Simulation summary

With r²SCAN, we obtain for the In-Bi compound In2Bi (R-3m) a volume of 29 Å³/atom.
Calculations on BeCN2 (Cm) with r²SCAN+rVV10 yield a volume of 9 Å³/atom.
Calculations on the Na-Bi compound Na11Bi4 (Pm) with r²SCAN yield a volume of 32 Å³/atom.
With r²SCAN+U, we obtain for BaMnO2 (barium manganese oxide) (P3121) a volume of 18 Å³/atom.